According to GGA-PBE, monoclinic Co2SSb2O (space group Pm, No. 6) (remark: doubtful) has a density of electronic states g(E) within roughly 0.2 eV on either side of the Fermi level of 0.229 states/eV per atom.
According to r²SCAN, rhombohedral Mg2AsBr (space group R3m, No. 160) has an average electron effective mass of 0.19 m0.
At the GGA-PBE level, monoclinic GeSi2N4 (space group Pm, No. 6) ((100) plane strained biaxially by -0.75%) shows a calculated smallest valence-to-conduction band gap at the same k-point of 3.619 eV.
At the GGA-PBE level, orthorhombic Co2CTe (space group Pmn21, No. 31) shows a density of electronic states g(E) within roughly 0.2 eV on either side of the Fermi level of 0.643 states/eV per atom.